{"formula": "shorted thin-film capacitor of wurtzite-structured Al0.67Sc0.33N(0001) with Ti-terminated TiN(111) as top and bottom electrodes", "case": "8 cation planes thick, ordered alloy with zigzag chains of the rarer cation, rock-salt TiN strained to fit the film, abrupt single-domain model, with 1/3 H added for each outermost cation at its top interface, polarized away from the top interface", "xc": "r2SCAN+rVV10", "remark": "not checked against measurements; the electrode is strained by up to 5.6%; includes any change in the interface's reconstruction", "energy change from the stoichiometric interface, relative to H2 at 0 K, uncorrected [eV per H added]": -0.34}
{"formula": "short-circuited Mo(110)/Pca2_1-ZrO2(001)/Mo(110) heterostructure", "case": "8 cation planes thick, bcc Mo strained to fit the film, abrupt single-domain model, polarization counted from cubic fluorite, with 1/2 H added for each outermost cation at its top interface, polarized away from the top interface", "xc": "r2SCAN+rVV10", "remark": "not checked against measurements; includes any change in the interface's reconstruction", "energy change from the stoichiometric interface, relative to H2 at 0 K, uncorrected [eV per H added]": -0.44}
{"formula": "wurtzite AlN(0001) film sandwiched between two Pt(111) electrodes under short-circuit boundary conditions", "case": "8 cation planes thick, fcc Pt strained to fit the film, abrupt single-domain model, with 1/3 H added for each outermost cation at its top interface, polarized away from the top interface", "xc": "r2SCAN+rVV10", "remark": "not checked against measurements; an electrode reconstructed; an electrode reconstructed in the reference capacitor; includes any change in the interface's reconstruction", "energy change from the stoichiometric interface, relative to H2 at 0 K, uncorrected [eV per H added]": -0.70}
{"formula": "short-circuited RuO2(100)/Hf0.5Zr0.5O2(001)/RuO2(100) capacitor with a polar Pca2_1 film and O-terminated electrodes", "case": "8 cation planes thick, ordered alloy, rutile RuO2 strained to fit the film, abrupt single-domain model, polarization counted from cubic fluorite, with 1/2 H added for each outermost cation at its top interface, polarized toward the top interface", "xc": "LDA on r2SCAN+rVV10 geometries", "remark": "not checked against measurements; an electrode reconstructed; an energy is sensitive to spin; the reference film became distorted at an interface; includes any change in the interface's reconstruction", "energy change from the stoichiometric interface, relative to H2 at 0 K, uncorrected [eV per H added]": -0.92}